{"compound": "2H-WSSe", "space_group": "P63mc", "system": "2D form, 3 layers", "method": "PBE", "remark": "doubtful", "E_vac − E_VBM [eV]": 3.49}
{"compound": "tetragonal NbMoCr2N2", "space_group": "P4mm", "system": "(110) face, 8.5 Å film", "method": "PBEsol", "remark": "doubtful", "workfunction [eV]": 4.05}
{"compound": "trigonal Mg2CdAg3", "space_group": "P-3m1", "method": "PBEsol", "remark": "doubtful: it includes the strain energy of another functional's geometry", "formation energy [eV per atom]": -0.20}
{"compound": "monoclinic ordered Sn0.75Ge0.25Se", "space_group": "Cm", "system": "2D form, 2 layers", "method": "LDA", "remark": "doubtful", "conduction band minimum below the vacuum level [eV]": 3.87}
{"compound": "orthorhombic Ag3LiS2", "space_group": "Ibam", "method": "PBE+D3(BJ)", "remark": "doubtful: it includes the strain energy of another functional's geometry", "formation energy [eV per atom]": -0.40}
{"compound": "rhombohedral InGa3AlP5", "space_group": "R3m", "system": "(11-20) face, 5.9 Å film", "method": "PBEsol", "conduction band minimum below the vacuum level [eV]": 5.02}
{"compound": "orthorhombic ZrTiSe2S2", "space_group": "Cmmm", "method": "PBE", "remark": "doubtful: it includes the strain energy of another functional's geometry", "formation energy [eV per atom]": -1.16}
{"compound": "LaNi4Al", "space_group": "P-6m2", "system": "Sn substituting for Al, 1 in 6", "method": "r²SCAN", "N(E) within ~0.4 eV of EF [states/eV per atom]": 0.632}
{"compound": "orthorhombic Ti2IrNiSi2", "space_group": "Pmn21", "method": "LDA", "remark": "doubtful: it includes the strain energy of another functional's geometry", "formation energy [eV per atom]": -0.96}
{"compound": "monoclinic AlBSbAs", "space_group": "Pm", "method": "LAK", "remark": "doubtful: it includes the strain energy of another functional's geometry", "formation energy [eV per atom]": 0.13}
{"compound": "hexagonal Na3Sb", "space_group": "P63/mmc", "system": "Cd substituting for Na (9-fold site), 1 in 18", "method": "PBEsol", "cell parameter a [angstrom]": 5.295, "lattice parameter c [angstrom]": 9.521, "⟨d⟩ from the doped site to its 9 NNs [angstrom]": 3.207, "volume change per atom [%]": 0.299}
{"compound": "GeAs", "system": "sheet", "method": "PBE", "conduction band minimum below the vacuum level [eV]": 3.82}